First-principles data

[r2SCAN on r2SCAN+rVV10 geometries] bare Cu(100), C atom (bonded to H and 2 C, and to Cu of the surface) of intact adsorbed acetylacetone (enol), coverage 0.99 per nm²: ground-state q_Bader(C) = -0.21 e, C Bader charge (core-hole state, incl. hole charge) = -1.26 e, change in adsorbate Bader electron population from the ground state to the core-hole state (overestimates electron transfer) = 0.78
[r2SCAN on r2SCAN+rVV10 geometries] bare GaN(10-10), C atom (in C3H7O; bonded to 3 H and C; C-C 1.52 Å) of reacted iPrOH (split into C3H7O (on Ga) and H (on N)), coverage 1.01 per nm² (remark: other products may be lower): ground-state q_Bader(C) = 0.05 e, C Bader charge (core-hole state, incl. hole charge) = -1.09 e, change in adsorbate Bader electron population from the ground state to the core-hole state (overestimates electron transfer) = 0.14
[r2SCAN on r2SCAN+rVV10 geometries] hydroxylated α-Al2O3(0001), with 15.3 bridging OH per nm², C atom (in C4FeO4; bonded to O and Fe; C-O 1.15 Å, C-Fe 1.75 Å; one of 2 alike) of the adsorbed product of the step Fe(CO)5 → Fe(CO)4* + CO, coverage 0.73 per nm² (remark: the product may have lower forms; less sure, as electrons probably drifted into a level that the hole pulls down): C Bader charge (core-hole state, incl. hole charge) = 0.29 e, change in adsorbate Bader electron population from the ground state to the core-hole state (overestimates electron transfer) = 0.17
[r2SCAN on r2SCAN+rVV10 geometries] dehydrated amorphous SiO₂ with strained, exposed Si sites and 1.4 free OH/nm², C atom (bonded to 2 H and 2 C) of intact adsorbed (3-aminopropyl)triethoxysilane, adsorption density 0.69 nm⁻² (remark: one small patch, and a learned potential made the glass; the surface is metastable, as it has a lower form): ground-state q_Bader(C) = 0.06 e, C Bader charge (core-hole state, incl. hole charge) = -1.04 e, change in adsorbate Bader electron population from the ground state to the core-hole state (overestimates electron transfer) = 0.09